Simulation summary

| Crystal | Symmetry | Case | Functional | Result | experiment |
|---|---|---|---|---|---|
| B3 aluminium arsenide | - | +0.75% isotropic strain within the (001) plane | GGA-PBE | lowest q = 0 optical phonon frequency ν_opt (minus sign if imaginary) 342.1 1/cm; mean high-frequency relative permittivity 9.627 | unstrained AlAs (F-43m): electronic permittivity = 8.16 (300 K) |
| fluorite-type LaH2 | Fm-3m | +1.5% uniaxial strain along [001] | GGA-PBEsol | lowest q = 0 optical phonon frequency ν_opt (minus sign if imaginary) 833.1 1/cm | - |